Computed values

trigonal Ta3NbS8 (P-3m1), 2D sheet, 3-layer by r²SCAN+D3(BJ) → mean distance to the nearest neighbour 2.465 Å, height between the outermost atoms 14.95 Å, mean spacing of the layers 5.951 Å
tetragonal CdTeMoO6 (P-421m), 2D sheet, 2-layer by r²SCAN+D3(BJ) → mean distance to the nearest neighbour 1.860 Å, height between the outermost atoms 16.83 Å, mean spacing of the layers 9.051 Å